Calculated properties

half-Heusler NiTiGe (space group F-43m, cubic) by r2SCAN => density ρ 6.71 g/cc, decomposition energy (negative if stable) -140 meV per atom, atomization energy per atom 5.15 eV atom⁻¹; vs lab value: NiTiGe (NiTiSi type, Pnma): density = 7.11 g/cm³ (293 K, X-ray density, X-ray diffraction)
NbSeS (space group P-3m1, trigonal) by PBE => net spin moment 0.04 μB per atom
Hg4Hf4C3 (space group R-3m, rhombohedral) by r2SCAN => ΔHf -0.66 eV atom⁻¹
orthorhombic SrSnO3 (space group Pnma), neutral O vacancy by r2SCAN => net moment change per monovacancy (ΔM_vac) 0.00 μ_B